DFT results

Formula	Symmetry	Functional	Remark	Highest zone-center phonon [cm⁻¹]
trigonal In2Al2PAs3	P3m1	DFT-PBEsol	without LO-TO splitting	412